monoclinic ZrO₂(1̄11), hydroxylated (4.5 bridging OH per nm²), MoOCl4 adsorbed, 1.33 nm² cell by r2SCAN+rVV10 (remark: includes a rearrangement of the surface) -> μ_cell(after adsorption) − μ_cell(before adsorption), positive for the positive end outward -0.84 e Å, shift in the adsorption energy due to zero-point vibrations 0.04 eV, harmonic adsorption entropy at 250 °C and 1 bar -199 J/(mol K)
N on O's site with added F near the interface of amorphous SiO2 on amorphous InGaZnO4 (model 2), 3.5 Å into the amorphous InGaZnO4 from interface 1 by DFT-HSE06 (remark: one site in one model; a metastable level; the glass itself may hold the carrier; a lower electronic state wasn't relaxed; includes a wider rearrangement of the stack; an unsure charge correction; this method missed its lab check) -> +3/+2 CTL referenced to the VBM of amorphous InGaZnO₄ 2.40 eV, +2/+1 CTL referenced to the VBM of amorphous InGaZnO₄ 1.92 eV
Tl substituting for Au at the Σ7 (321)[-111] symmetric tilt grain boundary in fcc Au, one Tl atom per 0.32 nm² of boundary, pulled along its normal at 0 K with the lateral lattice held, 44-site bicrystal 5.1 Å across at its narrowest with boundaries 12 Å apart, strain counted from the clean bicrystal's length, tension positive by DFT-r2SCAN -> σn at ε = 0% -2.4 GPa, σn at ε = 3% 2.2 GPa, σn at ε = 6% 4.4 GPa
coherent, periodic multilayer of rock-salt-type MgO and CaO with layers parallel to (110), 2 and 2 cation planes in turn, stress-free by DFT-PBEsol (remark: not checked against measurements) -> energy relative to 0.5 rock-salt MgO + 0.5 rock-salt CaO 161.1 meV per formula unit
gas-phase dissociative electron attachment e⁻ + HfCl3(OtBu) → HfCl3 + OtBu⁻ by r2SCAN-D4//ωB97X-D3(BJ) (remark: not checked against measurements) -> 0 K thermochemical threshold energy 3.65 eV
hexagonal GaN, Ga-on-N antisite defect, charge 0, spin 1, about C3v symmetry, nucleus: N with 4 Ga at 1.93 to 1.97 Å, 3.25 Å from the atom with the most spin, mean of 6 alike by r2SCAN on HSE06 geometries (remark: in a test radical the isotropic part was over 25% off the all-electron value) -> a_iso(¹⁴N) 11.4 MHz, ¹⁴N dipolar HFCC A_dip (A∥ = A_iso + 2A_dip) 1.91 MHz
the aqueous cleavage of the Ge-Si bond of GeH(OH)2-SiH3 (a cluster model of SiGe) by F⁻, 3 further explicit waters, etchant at 1 mol/L, associative path by ωB97M-V/C-PCM//B3LYP-D4 (remark: this method missed its lab check; the change with temperature is unreliable; ωB97M-V's barriers for Ge and SiGe are far above those from measured etch rates) -> log10 k (Eyring, per bond, k in s⁻¹, 80 °C, 1 M etchant) -6.7
bond-breaking step CHCO* → CHC* + O* on oxygen-precovered rhodium (111), 6.0 O nm⁻², 1.01 nm² cell by optB88-vdW//rev-vdW-DF2 (remark: not checked against measurements) -> surface reaction energy ΔE, each adsorbate in its own cell 1.15 eV
gaseous Rh(PF3)3, name: tris(trifluorophosphine)rhodium by binary-encounter-Bethe (BEB) theory on Hartree-Fock orbitals with an ωB97M-V threshold (remark: not checked against measurements; Hartree-Fock's electronic state may differ from DFT's) -> rate coefficient for ionization by electron impact (Maxwell–Boltzmann distribution, k_BT_e = 2 eV) 2.8e-16 m³/s, rate coefficient for ionization by electron impact (Maxwell–Boltzmann distribution, k_BT_e = 3 eV) 2.1e-15 m³/s, rate coefficient for ionization by electron impact (Maxwell–Boltzmann distribution, k_BT_e = 5 eV) 1.5e-14 m³/s, rate coefficient for ionization by electron impact (Maxwell–Boltzmann distribution, k_BT_e = 10 eV) 9.1e-14 m³/s
clean AlN(101̄0) surface, surface Al atom (bonded to 3 N, and to N of the adsorbate; level with the adsorbate-free surface's top heavy atom; one of 2 alike) beside reacted SiH(NMe2)3 (split into C4H13N2Si (on Al and N) and C2H6N (on Al)), coverage 1.08 per nm² by PBEsol ΔSCF on r2SCAN+rVV10 geometries (remark: its lab check passed, but had no case like this; other products may be lower) -> Al 2p3/2 BE shift from the substrate signal 0.09 eV
surface obtained from bare a-HfO₂ by exchanging 10.0 O per nm² for 2 F apiece, reaction O(surface) + 2 HF(g) → 2 F(surface) + H2O(g), 1.20 nm² cell by RPBE//r2SCAN+rVV10 (remark: not checked against measurements; a rebuilt layer, which a real surface needn't reach; one patch of a glass that a learned potential made; the slab may be too thin) -> integral reaction energy at this coverage, averaged from zero coverage -1.28 eV, mean ΔE_rxn from 7.5 nm⁻² up to this coverage -0.87 eV
single Nb adatom on a free-standing pristine 1T-HfS₂ monolayer, where it lands by r2SCAN+rVV10 (remark: this method missed its lab check) -> normal distance to the central plane of the 2D layer 2.32 angstrom
hydrogenated amorphous silicon nitride (SiN:H) with 20% H (modelled as Si44N62H26), one CH4 molecule, at one cell's bottleneck, in a ring of 6 Si and 6 N atoms, centred 1.58 Å from the nearest atom of the undisturbed glass, closest contact H to H 1.75 Å by transition-state theory on r2SCAN+rVV10 (remark: not checked against measurements; the glass is a bond-switching model; uncertain by an order of magnitude or more; a real film may be far more permeable) -> cell-specific log10 permeability (mol/(m s Pa), dilute gas, T = 25 °C) -90.3, cell-specific log10 permeability (mol/(m s Pa), dilute gas, T = 200 °C) -62.7, cell-specific log10 permeability (mol/(m s Pa), dilute gas, T = 400 °C) -48.8
Ga-doped antipolar orthorhombic Pbca Hf₀.₅Zr₀.₅O₂ with 6.25% Ga on the cation sites and 1.56% charge-compensating O vacancies on the O sites, clamped to the polar phase's (001) plane at -2% biaxial strain, in its own lowest orientation, one quasi-random Hf15Zr15Ga2O63 cell by DFT-PBEsol (remark: not checked against measurements) -> energy relative to the polar o-phase (Pca2_1) film -28.9 meV per formula unit
reaction Ti(NH3)CpCl3* → Ti(NH2)CpCl3* + H* on N/Ti-terminated TiN(100) by harmonic transition-state theory on rev-vdW-DF2 (remark: this method missed its lab check on barriers) -> log10(k1/s⁻¹), forward step, T = 200 °C 8.0, log10(k1/s⁻¹), forward step, T = 300 °C 8.7, log10(k1/s⁻¹), forward step, T = 400 °C 9.2, 300 °C reverse rate constant per site at unit coverages, log10(k/s⁻¹) 4.6
F-containing amorphous Al₂O₃ (restructured, HF uptake of 5.4 molecules nm⁻²), reaction HF(g) → HF(surface, split or whole), 1.11 nm² cell by RPBE//r2SCAN+rVV10 (remark: not checked against measurements; a rebuilt layer, which a real surface needn't reach; one patch of a glass that a learned potential made) -> integral reaction energy at this coverage, averaged from zero coverage -0.77 eV, mean ΔE_rxn from 3.6 nm⁻² up to this coverage -0.52 eV
gaseous FeO⁺, sextet, cation of: iron monoxide by r2SCAN-D4//ωB97X-D3(BJ) (remark: the quartet is spin-contaminated, so the true gap may differ much) -> quartet-state electronic energy with respect to the sextet state 0.62 eV
amorphous In-Ga-Zn oxide (In:Ga:Zn = 2:3:1), Ga atom (bonded to 5 O; 2.43 Å from the defect) at an O vacancy holding two H (charge +2; as one H on metal and a hydroxyl; the missing O was bonded to 1 In and 2 Ga; nearest metals Ga at 2.0 Å, In at 2.0 Å, Ga at 2.5 Å, Zn at 3.5 Å and Ga at 3.5 Å) by DFT-r2SCAN (remark: not checked against measurements; a learned potential made the glass; without the cell's charged background, about 0.2 eV higher per unit of positive charge; with the core hole its sign may differ) -> initial-state contribution to the Ga 1s binding energy shift from the average over Ga atoms in the defect-free film 0.28 eV, initial-state ΔBE(Ga 1s) vs. the same atom without the defect 0.60 eV
WSi2 [I4/mmm], Mo on W's site by PBEsol on r2SCAN geometries (remark: not checked against measurements; may not be converged with the cell's size) -> solution energy of Mo relative to bulk Mo and bulk W -0.48 eV
amorphous indium-zinc oxide (1:1 In:Zn), H atom (of a hydroxyl; nearest O at 0.993 and 1.67 Å; its O has Zn at 2.02 Å (which has 4 O), In at 2.19 Å (6 O)) at interstitial H (charge -1; as a hydroxyl; nearest metals Zn at 2.5 Å, Zn at 2.5 Å, Zn at 2.6 Å, In at 2.6 Å and In at 2.6 Å) by DFT-r2SCAN (remark: such values missed their lab check, which had only other elements; a learned potential made the glass; metals trap two of the electrons, and in HSE06 such forms are almost never as stable as charge +1) -> electric quadrupole coupling constant C_Q of the ²H nucleus 0.206 MHz, η (EFG) 0.03
bixbyite In₂O₃ [Ia3̄], Mo substituting for In, on the In site with 6 O neighbours at a mean 2.19 Å, net spin 1 μB at charge +2 and 2 μB at charge +1, in a metastable form at charge +2 by HISS (remark: the host also self-traps holes; such values missed their lab check) -> FWHM at 0 K of the luminescence from hole capture by a centre of charge +1 0.51 eV
polar o-ZrO₂ with 6.25% of the cations replaced by Ce, stress-free, one quasi-random Zr30Ce2O64 cell, single domain, axis 1 the long one and 3 along the polarization as counted from fluorite by DFT-HSE06 (remark: not checked against measurements) -> piezoelectric strain constant d33 -1.8 pm/V, piezoelectric strain constant d31 -4.3 pm/V, piezoelectric strain constant d32 -2.5 pm/V, piezoelectric strain constant d15 -3.9 pm/V, piezoelectric strain constant d24 7.5 pm/V, d33,f with in-plane substrate clamping, along c -3.79 pm/V
tetragonal (P42/nmc) HfO2 with Al on 6.25% of the cation sites and P on 6.25% of the cation sites, stress-free, one quasi-random Hf28Al2P2O64 cell by r2SCAN+rVV10 (remark: the tetragonal cell is distorted, and is tetragonal only on average) -> average volume per cation 32.77 Å3
Pca2₁ HfO₂ with 3.12% Mg on cation sites, compensated by vacancies on 1.56% of O sites, (001) film at -2% biaxial strain, one quasi-random Hf31MgO63 cell, uniform polarization reversal with the polar and spacer layers swapping roles by DFT-r2SCAN (remark: not checked against measurements) -> ferroelectric switching barrier 82.7 meV per formula unit, energy difference between the reversed and initial states at fixed dopant positions 24.3 meV per formula unit, switched charge density along c divided by two (Ps) 55.4 μC/cm²
the gas-phase dissociative electron attachment e⁻ + AlCl2(hfac) → AlCl2⁻ + hfac, hfac: hexafluoroacetylacetonato by B2GP-PLYP-D3(BJ)//ωB97X-D3(BJ) (remark: not checked against measurements) -> 0 K thermochemical threshold energy 3.83 eV
ZrO₂ in the polar orthorhombic Pca2_1 structure with Ga replacing 6.25% and Sc replacing 6.25% of the cations, charge-balanced by vacancies on 3.12% of the O sites, stress-free, one quasi-random Zr28Ga2Sc2O62 cell, single domain, axis 1 the long one and 3 along the polarization as counted from fluorite by r2SCAN+rVV10 (remark: the polar phase is strongly distorted) -> clamped-ion elastic constant C33 423 GPa
Cu [Fm-3m], B step (close-packed, with a triangular microfacet) on the (111) surface, unreconstructed, one layer high by LDA on rescaled PBEsol geometries (remark: the same calculation in r2SCAN+rVV10 missed its lab check) -> step formation energy β per unit length extrapolated to infinite terrace width from 5.1–13.8 Å wide terraces 126.9 meV/Å
gas-phase reaction TaO(OEt)3 → TaO(OEt)2 + OEt by a collision-limit estimate on ωB97M-V//PBE0-D3(BJ) (remark: not checked against measurements) -> upper limit of log10 k∞ (k∞ in s⁻¹) at 200 °C -32.1, upper limit of log10 k∞ (k∞ in s⁻¹) at 300 °C -23.0, upper limit of log10 k∞ (k∞ in s⁻¹) at 400 °C -16.6
gaseous Hf(CH2Ph)Cl2, name: (benzyl)dichlorohafnium by ωB97M-V//ωB97X-D3(BJ) (remark: not checked against measurements) -> adiabatic electron affinity (AEA) for forming the rearranged anion 1.77 eV
gaseous Hf(SH)3, name: tris(sulfanyl)hafnium by B2GP-PLYP-D3(BJ)//ωB97X-D3(BJ) (remark: not checked against measurements) -> IE_v 7.27 eV, adiabatic ionisation potential (AIP) 6.89 eV, vertical first electron affinity 1.17 eV, adiabatic electron affinity (AEA) for forming the rearranged anion 3.61 eV, E(neutral) − E(anion) at the rearranged anion geometry 4.52 eV
wurtzite ZnO [P6₃mc], Zn vacancy, net spin 2 μB at charge 0 and 1 μB at charge -1 by r2SCAN + one-dimensional multiphonon theory with HSE06 coupling (remark: near or past the s-wave limit, so it only shows fast capture; such values missed their lab check badly, and real capture can be far faster) -> σp (direct multiphonon, 300 K, q = -1) 8.6e-14 cm²
4H-SiC [P63mc], Pd on C's site, 4H polytype, hexagonal (h) C site, charge +2, no free-carrier scattering, averaged over directions by PBEsol (partly with r2SCAN force constants) + T-matrix and Boltzmann transport (remark: the same calculation in r2SCAN missed its lab check on dopants that give free carriers; the defect's scattering is probably a little low; rough, as it's largely extrapolated to long waves; from a small supercell, whose images affect the defect strongly) -> lattice thermal conductivity κL (300 K, 1e21 defects/cm³) 36.0 W/(m K)